Calculated properties

* W4ReS9Te [Cm]: r2SCAN+D3(BJ) total magnetic moment per atom 0.06 Bohr magnetons per atom